{"formula": "polar orthorhombic (Pca21) Hf0.5Zr0.5O2 with Sc on 6.25% of the cation sites and Cl on 3.12% of the anion sites", "case": "stress-free, one quasi-random Hf15Zr15Sc2O62Cl2 cell, single domain, axis 1 the long one and 3 along the polarization as counted from fluorite", "xc": "DFT-LDA", "remark": "not checked against measurements", "elastic stiffness coefficient c44 (Voigt notation) [GPa]": 85, "elastic stiffness coefficient c55 (Voigt notation) [GPa]": 92, "elastic stiffness coefficient c66 (Voigt notation) [GPa]": 128}
{"formula": "a-InGaO (In:Ga = 1:5)", "case": "O atom (neighbours Ga at 1.80 Å (which has 4 O), Ga at 1.86 Å (5 O), In at 2.14 Å (4 O); 3.3 Å from the defect) at an O vacancy with one H 2.8 Å away (charge 0; as H on metal; the missing O was bonded to 1 In and 2 Ga; the metals nearest to the vacant site are Ga at 2.1 Å, In at 2.2 Å, Ga at 2.6 Å, In at 2.8 Å and Ga at 3.2 Å)", "xc": "DFT (r2SCAN)", "remark": "a learned potential made the glass; this form is never the stable one in HSE06", "s-orbital spin population in the atom's PAW sphere [electrons]": 0.012, "p-projected spin density integrated over the atomic PAW sphere [electrons]": 0.066}